First-principles data

[PBEsol] Au-Ni compound Au5Ni2 (#139), under an applied pressure of 2 GPa (remark: doubtful): largest local spin magnetic moment μ_spin = 0.410 μB
[PBEsol] ordered Hg0.25Zn0.75S (#156), +1% (0001) biaxial strain: hole conductivity effective mass (directional harmonic mean) = 0.383 m0, strain energy = 1.606 meV/atom, average in-plane normal stress (+ tensile, − compressive) = 1.238 GPa
[LDA] Cr-Rh-Co-Al compound CrRh4CoAl2 (#123): mean density of states in a window of roughly ±0.2 eV centred on E_F = 1.394 states/eV per atom, spin polarization near the Fermi level = -15.49 %, largest local spin magnetic moment μ_spin = 2.238 μB
[PBEsol] foordite (Nb2O6Sn), -2.4% axial strain in the [100] direction: hole conductivity effective mass (directional harmonic mean) = 0.812 m0, strain energy = 3.335 meV/atom, longitudinal stress in uniaxial tension (+) or compression (−) = -3.158 GPa
[PBEsol] Ca-Cu-Sn compound CaCu2Sn2 (#129): cell volume per atom = 21 Å^3/atom
[r2SCAN] Cd-Li compound Cd5Li4 (#139): cell volume per atom = 19 Å^3/atom
[r2SCAN] VIr7 (P-6m2): mean density of states in a window of roughly ±0.2 eV centred on E_F = 0.834 states/eV per atom, isotropic shear modulus μ (Hill approximation) = 169.7 GPa, Hill Young's modulus E_H = 440.3 GPa, C11 = 640.0 GPa, C12 = 217.7 GPa, C13 = 213.9 GPa
[r2SCAN] Ti-V-Al compound TiVAl (#107): magnetization M = 0.6 μ_B/atom
[r2SCAN] InGa3Al2N6 (C222), -3% biaxial strain in the (001) plane: lattice parameter a = 4.402 Å, b-axis lattice constant = 13.20 Å, c-axis lattice parameter = 4.680 Å, theoretical density = 5.642 g cm⁻³, avg. NN distance r_NN = 1.916 Å, shortest center-to-vertex distance in the N coordination polyhedron = 1.881 Å
[PBEsol+DMFT] Ti2BiSb3 (titanium bismuth antimonide) (#42): largest persistent d-electron local moment in the paramagnet = 0.098 μB, largest instantaneous d-shell magnetic moment = 1.652 μB, effective mass enhancement = 1.146
[HSE06] Ti-Cu-Ga compound Ti3Cu2Ga3 (#189): mean density of states in a window of roughly ±0.2 eV centred on E_F = 0.328 states/eV per atom
[r2SCAN] Bi2O3 (bismuth oxide) (#159), -3.6% biaxial strain in (0001), no Poisson relaxation: strain energy = 20.53 meV/atom, average in-plane normal stress (+ tensile, − compressive) = -6.034 GPa
[HSE06] V2Rh2GaAl (P-6m2): cell volume per atom = 14 Å^3/atom
[r2SCAN] As2Ba3Sb (#189): theoretical minimum vertical band gap = 0.642 eV
[PBEsol] Pt4In3Al (I4/mmm): lowest Γ-point phonon frequency excluding acoustic modes (imaginary reported as negative) = 29.76 cm-1
[PET-OMAD-S (machine-learned potential)] W2Mo2P5As3 (Cm): cell volume per atom = 15 Å^3/atom
[vdW-DF-C09] Hf-Au-Zn compound HfAu4Zn (#216), with the lattice vectors of HfCu4Zn: mean density of states in a window of roughly ±0.2 eV centred on E_F = 0.211 states/eV per atom
[r2SCAN+rVV10] Y3Co4As4 (yttrium cobalt arsenide) (#71): theoretical band gap E_g = 0.0 eV
[HSE06] Cd3NbAu4 (P4/mmm): C33 = 145.1 GPa, C44 = 54.52 GPa, isotropic Poisson ratio (VRH) = 0.356, longitudinal wave velocity of the polycrystalline aggregate = 3.501 km/s, S-wave velocity of the polycrystalline material = 1.656 km/s, elastic-constant Debye temperature T_D = 209.9 K
[r2SCAN+SOC] Ag-Cu-In compound AgCu2In5 (#8), -1.6% (001) biaxial strain (remark: doubtful: the k-mesh, or the interpolation on it, may be too coarse): mean density of states in a window of roughly ±0.2 eV centred on E_F = 0.319 states/eV per atom
[PBEsol] ordered Si0.5Ge0.5 (#115): incompressibility = 82 GPa
[r2SCAN] Sr2TiPtO6 (strontium titanium platinum oxide) (#124): E_f = -2.6 eV per atom
[HSE06] Al4ZrTi2O12 (aluminum zirconium titanium oxide) (#148): theoretical minimum vertical band gap = 5.005 eV
[LDA] Hf-W-Zn compound Hf5WZn2 (#139) (remark: doubtful: it relaxed to a cell whose proportions differ from the given one's by over 8%): mean density of states in a window of roughly ±0.2 eV centred on E_F = 1.027 states/eV per atom